Computed values

* MgAl2Se2Te2 in C2: DFT (LDA) computed bandgap energy 1.9 eV
* WC-type ZrTe, substitutional S on the Te site (STe), 1 in 18: rMS-RPBEl N(E) within ~0.4 eV of E$_F$ 0.251 states/eV per atom
* Mg$_2$Cd$_3$Se$_2$Te$_3$ in Imm2, (100) surface plane, 6.7 Å film: r2SCAN+rVV10 (remark: doubtful: the cells may differ in a second way, such as a distortion that only some of them made, so their differences needn't come from the stated change) ionization potential 5.6 eV
* La$_2$PdCu$_3$Zn$_4$ in P$\bar{4}$m2: DFT (r2SCAN) N(E) within ~0.4 eV of E$_F$ 0.639 states/eV per atom
* YPt$_2$Ge in P6$_3$/mmc, neutral Ge-on-Y antisite (GeY), 32-atom cell: DFT (r2SCAN) average nearest-neighbor outward relaxation at the defect site -0.024 Å, largest displacement magnitude among host-lattice atoms 0.137 Å
* Cs2BiCl5 in I4mm, neutral Cl interstitial, 32-atom cell: DFT (r2SCAN) total magnetization of the cell 1 μ_B, largest local magnetic moment (spin contribution) 0.168 μ_B
* Sr$_2$Pt$_4$NiGe$_3$ in P$\bar{4}$m2, substitutional Ga on the Pt site (GaPt) (site 2 of 3), 25% Ga: HISS N(E) within ~0.4 eV of E$_F$ 0.424 states/eV per atom
* Mg$_7$Sc in Fm$\bar{3}$m, substitutional Hf on the Sc site (HfSc), 1 in 8: DFT (r2SCAN) N(E) within ~0.4 eV of E$_F$ 0.680 states/eV per atom
* La3Pd8Cu in Cm: DFT (r2SCAN) N(E) within ~0.4 eV of E$_F$ 0.400 states/eV per atom
* Ti$_4$Co$_7$Ge$_6$ in Im$\bar{3}$m, substitutional Ta on the Ti site (TaTi), 1 in 8: optPBE-vdW (remark: doubtful: it includes the strain energy of another functional's geometry) substitution energy 1.0 eV
* CaZn in Cmcm, neutral C interstitial ($\mathrm{C_{i}}$), 24-atom cell: WC N(E) within ~0.4 eV of E$_F$ 0.693 states/eV per atom
* In$_2$AsBi in I$\bar{4}$2d, substitutional Cd on the In site (CdIn), 1 in 16: DFT-PBEsol (remark: doubtful) total magnetization of the cell 0.325 μ_B, largest local magnetic moment (spin contribution) 0.028 μ_B